Simulation summary

[hybrid DFT (HSE06)] CuBC4N4 (P-43m), -2.4% (001) biaxial strain: calculated min. direct gap = 4.932 eV
[rVV10] YZnSi (I41md): ΔH_f = -0.6 eV/atom
[r²SCANh] Ag2ZnGeS4 (I-42m): volume per atom = 21 Å^3/atom
[PET-MAD-S 1.6 (machine-learned potential)] BaPdAu2 (R-3m): volume per atom = 25 Å^3/atom
[MS2] Ta2MoPd (P4/mmm): electronic density of states near the Fermi level (within about 0.2 eV) = 0.825 states/eV per atom, average band velocity magnitude at E_F = 4.210 10⁵ m/s
[TM] HfTi2Zn (P4/mmm): electronic density of states near the Fermi level (within about 0.2 eV) = 1.022 states/eV per atom
[DFT (r2SCAN)] TiFe2In (Fm-3m) (remark: doubtful): electronic density of states near the Fermi level (within about 0.4 eV) = 0.805 states/eV per atom, spin polarisation of the electronic states near the Fermi level = -41.44 %, largest local magnetic moment (spin contribution) = 2.759 μ_B
[DFT (LDA)] CrCdGaF6 (P312) (remark: doubtful: it relaxed to a cell whose proportions differ from the given one's by over 8%): magnetic moment per atom = 0.3 μB/atom
[MACE-MPA-0 (machine-learned potential)] Ni3Cu2Ge (Cmmm): volume per atom = 12 Å^3/atom
[DFT-PBEsol] ordered RbMg0.5Cd0.5As (P-4m2): Θ_D (elastic) = 208.4 K
[PET-OMat-S (machine-learned potential)] CaScSb (P4/nmm): G_VRH = 28.31 GPa, Hill Young's modulus E_H = 70.13 GPa, elastic stiffness coefficient c11 = 77.07 GPa, elastic stiffness coefficient c12 = 25.47 GPa, elastic stiffness coefficient c13 = 28.46 GPa, elastic stiffness coefficient c33 = 84.28 GPa
[DFT (LDA)] Nb8CuAg3 (I4mm): calculated E_gap = 0.0 eV